DFT results

Calculations on the reaction GaOCl(g) + e⁻ → GaCl⁺(g) + O⁻(g) + e⁻ with PBE0-D3(BJ)//ωB97X-D3(BJ) (remark: not checked against measurements) yield a thermochemical threshold energy at 0 K of 11.38 eV. With HSE06 on r²SCAN geometries, we obtain for a Ga atom (bonded to 4 O at 1.80 to 1.90 Å) (the higher in coupling of 2 such) in amorphous InGaZnO4 (cooled at 270 K/ps) (defect-free, quenched sample 7) (remark: such values missed their lab check; a learned potential made the glass) a quadrupole coupling C_Q of ⁷¹Ga of -17.6 MHz. With r²SCAN+rVV10, we obtain for a rearranged form of fluorinated wurtzite ZnO(10-10), with F, after replacing 3.0 O per nm² by 2 F each (1.34 nm² cell) (remark: a rebuilt layer, which a real surface needn't reach) a mean Bader charge (added F bonded to 3 Zn, with at least one of those over 0.6 Å above it) of -0.79 e and a mean F-Zn bond length (added F bonded to 3 Zn, with at least one of those over 0.6 Å above it) of 2.080 Å. Calculations on the gas-phase dissociative electron attachment e⁻ + NiPr → CH3CHN⁻ + CH3 (parent molecule: isopropylnitrene) with ωB97M-V//ωB97X-D3(BJ) (remark: not checked against measurements) yield a thermochemical threshold energy at 0 K of 0.29 eV. With DFT-r2SCAN, we obtain for antipolar orthorhombic (Pbca) HfO2 (clamped to the polar phase's (111) plane at +2% biaxial strain, in its own lowest orientation) (remark: not checked against measurements) a shortest edge of the pseudocubic cell of 5.060 Å, a middle edge of the pseudocubic cell of 5.100 Å and a longest edge of the pseudocubic cell of 5.278 Å. With DFT-PBEsol, we obtain for Al-substituted polar orthorhombic ZrO<sub>2</sub> with Al on 6.25% of cation sites and 1.56% of the O sites vacant to compensate it (coherent with the (001) plane of the polar phase at +1% biaxial strain, in its own most stable orientation, one SQS supercell (Zr<sub>30</sub>Al<sub>2</sub>O<sub>63</sub>)) (remark: not checked against measurements) an energy relative to the polar Pca21 film of -4.1 meV per formula unit. With DFT-HSE06, we obtain for an O vacancy with 2 N in place of 2 O beside it near the interface of amorphous Al2O3 on bixbyite In2O3(001) (0.0 Å from interface 1, on the bixbyite In<sub>2</sub>O<sub>3</sub> side) (remark: one site in one model; the defect moves or rebonds away from this site; this method missed its lab check) an isotropic N-14 hyperfine coupling of the atom with the most spin (charge state +1) of 21.9 MHz. With transition-state theory on optB88-vdW//r²SCAN+rVV10, we obtain for the reaction HfCl4 → HfCl3* + Cl* at a full inhibitor layer of butylamine (bound by BuNH2 → C4H10N* + ½ H2; 6.1 per nm²) on bare Cu(111) surface (at a gas pressure of 10 Pa, in a 1.48 nm² simulation cell) (remark: not checked against measurements; a product has no bond to the surface, and might desorb; an inhibitor lifts off the surface, over an unknown barrier; from a constrained structure, not a true saddle; includes a rearrangement of the surface; the inhibitors move aside, over an unknown barrier; the product can fall back, so it assumes a further step that takes 1 s; with estimated vibrations) a log10 of the net rate per site in s⁻¹, ignoring competing reactions (150 °C) of -3.4, a log10 of the net rate per site in s⁻¹, ignoring competing reactions (250 °C) of -3.5 and a log10 of the net rate per site in s⁻¹, ignoring competing reactions (350 °C) of -4.8. With r²SCAN+rVV10, we obtain for a zb-AlN supercell whose cation sublattice is 2.08% magnesium and whose anion sublattice is 2.08% oxygen (cell and ions relaxed to zero stress, single Al<sub>47</sub>MgN<sub>47</sub>O SQS cell) a volume per cation site of 20.86 Å³. With DFT-r2SCAN, we obtain for amorphous WO<sub>3</sub> with one added Na atom (Fermi energy at midgap) (remark: not checked against measurements; a learned potential made the glass) a most stable charge state of 1 e. With ωB97M-V//ωB97X-D3(BJ), we obtain for the gas-phase dissociation of the weakly bound complex CH<sub>2</sub>FCHF<sub>2</sub>⁻ into CHF<sub>2</sub>CH<sub>2</sub> and F⁻ (parent molecule: 1,1,2-trifluoroethane) (remark: not checked against measurements; the ion is at best metastable) a dissociation energy at 0 K of 0.96 eV. Calculations on wurtzite GaN with Sr on 25% of the cation sites and Zr on 25% of the cation sites (stress-free, one quasi-random Ga24Sr12Zr12N48 cell, single domain) with DFT-r2SCAN (remark: not checked against measurements) yield a piezoelectric constant e33 of 1.63 C/m², a piezoelectric constant e31 of -0.26 C/m², a piezoelectric constant e15 of -0.28 C/m² and a piezoelectric constant e31,f of a clamped film of -1.27 C/m². With transition-state theory on optB88-vdW//r²SCAN+rVV10 (no better than guessing on published processes), we obtain for the initial uptake of bis(cyclopentadienyl)dihydridomolybdenum with no inhibitor on a-WO<sub>3</sub> vs. a-SiO<sub>2</sub> substrate pair (the former modeling W native oxide with 4.1 OH/nm², the latter with 4.1 OH/nm²) (P<sub>prec</sub> = 10 Pa) (remark: r2SCAN+rVV10 missed its lab check on sticking probabilities; first steps on ideal surfaces, not a film's selectivity; one patch of a glass that a learned potential made; the limits are for a further step that takes 1 s or no time; the slab has a lower form; this approach missed its lab check on selectivity; uptake on SiO2 may be too high) a lower limit of log10 of the uptake rate on oxidised W over that on SiO2 (150 °C) of -3.6, a lower limit of log10 of the uptake rate on oxidised W over that on SiO2 (250 °C) of -1.7, a upper limit of log10 of the uptake rate on oxidised W over that on SiO2 (150 °C) of 2.9 and a upper limit of log10 of the uptake rate on oxidised W over that on SiO2 (250 °C) of 0.4. Calculations on gaseous ZrCl2⁺ (doublet, cation of: zirconium dichloride) with ωB97X-D3(BJ) yield a zero-point energy of 0.064 eV. Calculations on an Au<sub>Si</sub> center in 4H-carborundum (at the h site of Si, total magnetic moment 2 μ_B for q = -1 and 1 μ_B for q = -2) with DFT-HSE06 (remark: such values missed their lab check) yield an emission width at 0 K (electron capture at charge -1) of 0.30 eV and an emission width at 0 K (hole capture at charge -2) of 0.31 eV. With HSE06 on r²SCAN+rVV10 geometries, we obtain for the PtSe<sub>2</sub> monolayer supported on a polar α-In<sub>2</sub>Se<sub>3</sub>-like Ga<sub>2</sub>S<sub>3</sub> monolayer ((1×1) on (1×1), polar sheet strained to be commensurate, on flipping its out-of-plane polarisation from away to towards PtSe<sub>2</sub>) (remark: not checked against measurements) a change in the valence band offset (PtSe2's edge minus the polar layer's) of -1.516 eV, a change in the conduction band offset (PtSe2's edge minus the polar layer's) of -1.588 eV and a change in the mean electrostatic potential at PtSe2's atoms relative to the polar layer's of 1.494 V. Calculations on the initial uptake of MoCl5 after the inhibitor (dimethylamino)trimethylsilane (100 Pa; a layer with a one-molecule gap in each cell wherever it stays) on bare TiC(100) versus amorphous SiO<sub>2</sub> with 4.1 OH per nm² (P<sub>prec</sub> = 10 Pa) with transition-state theory on r²SCAN+rVV10 (no better than guessing on published processes) (remark: this method missed its lab check on sticking probabilities; first steps on ideal surfaces, not a film's selectivity; one patch of a glass that a learned potential made; the slab has a lower form; this approach missed its lab check on selectivity) yield a log10 of the uptake rate on TiC(100) over that on SiO2 (250 °C) of 6.2. Calculations on the etch step (*O)2Si(OH)2 + HCOOH(g) → (*O)Si(OCHO)(OH)2 + *OH (HCOOH breaking the Si-O back bond; once the site has reacted with 1 H2O) on α-cristobalite SiO<sub>2</sub>(101) surface with 4.9 single silanols/nm² (lateral cell size: 1.63 nm²) with transition-state theory on HSE06-D3(BJ)//r²SCAN+rVV10 with a ωB97M-V cluster correction (remark: r2SCAN+rVV10 missed its lab check on barriers) yield a log10 of the rate of crossing the barrier in s⁻¹ (from the gas at 1 Torr, per free site, 250 °C) of -6.2, a log10 of the rate of crossing the barrier in s⁻¹ (from the gas at 1 Torr, per free site, 600 °C) of -3.5, a log10 of the rate constant of crossing the barrier in s⁻¹ (from the adsorbed state, 25 °C) of -11.8, a log10 of the rate constant of crossing the barrier in s⁻¹ (from the adsorbed state, 250 °C) of -1.5 and a log10 of the rate constant of crossing the barrier in s⁻¹ (from the adsorbed state, 600 °C) of 3.9. Calculations on the (Vac<sub>O</sub> + F<sub>O</sub>) complex in m-zirconium(IV) oxide (charge 0, spin 1/2, on the O site with 4 Zr at a mean 2.21 Å and the O site with 3 Zr at a mean 2.09 Å, about C1 symmetry, nucleus: Zr with 6 O at 2.06 to 2.26 Å, 3.34 Å from the atom with the most spin) with DFT-HSE06 yield a net spin on the atom (in its Voronoi cell) of 0.081 electrons, a net s spin on the atom (in its PAW sphere) of 0.008 electrons, a net p spin on the atom (in its PAW sphere) of 0.002 electrons and a net d spin on the atom (in its PAW sphere) of 0.044 electrons. Calculations on the band of the rock of SiH2 bonded to Cl and Si (mixed with the motion of the slab's own bonds; one mode per cell) at the reacting site after the step SiH3Cl(g) → SiH2Cl* + H* (at the two atoms of one dimer (bare Si and bare Si)) on clean Si(001)-(2×1) surface (slab model with a cell area of 2.4 nm²) with DFT-PBEsol (remark: not checked against measurements; the product may have lower forms; rough, from few k-points) yield an infrared intensity (per cell, summed over both in-plane directions) of 10 km/mol. Calculations on an interstitial H atom in the subsurface layers of the Al/Sc-terminated Al<sub>3</sub>Sc(111) slab (least strongly bound atom of the H adlayer (10.3 nm⁻², 9 per cell), lowest-energy site at a depth of up to 2.15 Å, other adatoms remaining on the surface) with RPBE on rescaled rev-vdW-DF2 geometries (remark: the same calculation in rev-vdW-DF2 missed its lab check on pure metals) yield an energy relative to H on the surface of 0.18 eV. Calculations on perovskite BaSnO3 ((001) film at +2% biaxial strain, space group Fmmm, pseudocubic axes a ≤ b, single domain at 0 K and fixed strain) with DFT-PBEsol (remark: not checked against measurements; its symmetry isn't settled; the gap is narrow, which makes responses unsure) yield a permittivity between fields of ±1 MV/cm (normal to the film) of 19.7, a polarization induced by 1 MV/cm (normal to the film) of 1.66 μC/cm² and an energy density stored at 1 MV/cm (normal to the film) of 0.83 J/cm³. With r²SCAN+rVV10, we obtain for one K atom on a free-standing trigonal-prismatic (1H) WS<sub>2</sub> monolayer with two adjacent S top-bottom pairs missing (at the relaxed adatom position) a Bader charge of K of 0.89 e, a Hirshfeld moment of K of 0.00 μB, a net spin moment of 1 μB and a shortest K-W distance of 3.67 Å. Calculations on an isolated neutral Xe–Au atom pair (lowest-energy spin-unrestricted solution found) with scalar-relativistic r²SCAN yield an expectation value of S² (0.4 Å apart) of 3.76, an expectation value of S² (0.45 Å apart) of 3.76, an expectation value of S² (0.5 Å apart) of 3.76, an expectation value of S² (0.6 Å apart) of 3.76, an expectation value of S² (0.7 Å apart) of 3.76 and an expectation value of S² (0.8 Å apart) of 3.76. With rev-vdW-DF2//r²SCAN+rVV10, we obtain for the reaction [C5H14NSi]* + Mo(MeCp)(CO)2(NO) → MeCp* + [C5H14NSi]Mo(CO)2(NO)* (Mo(MeCp)(CO)2(NO) = dicarbonyl(methylcyclopentadienyl)(nitrosyl)molybdenum) at a full inhibitor layer of (dimethylamino)trimethylsilane (bound by SiMe3(NMe2) → SiC5H14N* + ½ H2; 2.0 per nm²) on bare Mo(110) surface (1.54 nm² periodic slab model) (remark: not checked against measurements) a reaction energy (from the separated reactants to the adsorbed products) of 1.13 eV. With RPBE on rescaled PBEsol geometries, we obtain for the [1-10]-oriented step edge on the (110) face of WSi<sub>2</sub> (tungsten silicide) (C11b structure, unreconstructed, one layer high, from the vicinal (3 3 -2) surface with terraces 11.7 Å wide, third lowest-energy edge termination in PBEsol at midway chemical potentials, whose least coordinated atom is W with 5 neighbours, with 1 fewer Si atom per period than the crystal and its terraces would have) (remark: the same calculation in r2SCAN+rVV10 missed its lab check; the unreconstructed terrace may be unstable against steps) a step formation energy per period (chemical potentials midway between the pure elements' limits) of 1510 meV, a step formation energy per length (chemical potentials midway between the pure elements' limits) of 329.4 meV/Å, a step formation energy per period (W-rich, at pure W's chemical potential) of 1279 meV and a step formation energy per period (Si-rich, at pure Si's chemical potential) of 1742 meV. Calculations on clean alpha-phase Al<sub>2</sub>O<sub>3</sub>(0001) substrate after SF<sub>4</sub> adsorption (associative (non-dissociative) adsorption at 0.73 nm⁻²) with r²SCAN+rVV10 in VASP (remark: not checked against measurements; partly dissociated, with a bond stretched by over 18%; at best metastable, as a reacted form is lower in r2SCAN+rVV10) yield an adsorption energy (negative if bound) of -2.02 eV. With PBE0-D3(BJ)/SMD//B3LYP-D4, we obtain for the aqueous cleavage of the Si-C bond of SiF-CH2 at a corner of the cage Si4(CH2)6, whose other corners bear H (a cluster model of SiC) by acid hydrolysis with H3O⁺ (3 extra explicit H2O, [etchant] = 1 M, direct route, no adduct) (remark: this method missed its lab check; probably too high, as the hydronium must stay beside the bond) a Gibbs energy of the reactant complex relative to the separated reactants (25 °C) of 30.9 kJ/mol, a Gibbs energy of the transition state relative to the separated reactants (Si-O forms, Si-C breaks and 4 H transfers, 25 °C) of 187.9 kJ/mol and a Gibbs energy of the product complex relative to the separated reactants (25 °C) of -26.5 kJ/mol. With ωB97X-D3(BJ), we obtain for the gas-phase oxidative addition Rh(C2H4)(acac) + SiH2Cl2 → Rh(SiH2Cl)(C2H4)(acac)Cl (acac: acetylacetonate) a Hirshfeld charge on the Rh in the first reactant of 0.33 e, a Si-Cl distance (reacting bond in the second reactant) of 2.04 Å, a Si-Cl Mayer bond order (reacting bond in the second reactant) of 1.18 and a Hirshfeld charge on the Si in the second reactant of 0.35 e. Calculations on an isolated neutral Ge–Au atom pair (lowest-energy state found, zero impact parameter, as a function of c.m. collision energy) with scalar-relativistic r²SCAN (remark: not checked against measurements) yield a distance of closest approach (at 1 eV) of 1.801 Å, a distance of closest approach (at 3 eV) of 1.731 Å, a distance of closest approach (at 10 eV) of 1.587 Å, a distance of closest approach (at 30 eV) of 1.395 Å, a distance of closest approach (at 100 eV) of 1.151 Å and a distance of closest approach (at 300 eV) of 0.917 Å. With DFT-HSE06, we obtain for an interstitial O2 molecule in amorphous In-Ga-Zn oxide (In:Ga:Zn = 1:3:2) (at a site beside a void where it rests at charge 0 as a triplet O2 molecule, with O bonded to no metal, and O bonded to no metal, Fermi level at the conduction band minimum, against O2 gas) (remark: a learned potential made the glass; not checked against measurements, and a related check on crystals missed; without dispersion; one site in one model) a formation energy (charge 0) of 1.19 eV, a formation energy (charge -1) of 0.11 eV and a formation energy (charge -2) of -0.77 eV. Calculations on a shorted capacitor of polar (Pca21) ZrO2 (001) between IrAl(110) electrodes (8 cation planes thick, CsCl-type IrAl strained to fit the film, abrupt single-domain model, polarization counted from cubic fluorite, planes counted from the interface that the polarization points away from) with r²SCAN+rVV10 (remark: not checked against measurements) yield an out-of-plane polar cation-anion offset in cation plane 2 of 0.29 Å, an out-of-plane polar cation-anion offset in cation plane 3 of 0.30 Å, an out-of-plane polar cation-anion offset in cation plane 4 of 0.31 Å, an out-of-plane polar cation-anion offset in cation plane 5 of 0.31 Å, an out-of-plane polar cation-anion offset in cation plane 6 of 0.32 Å and an out-of-plane polar cation-anion offset in cation plane 7 of 0.33 Å.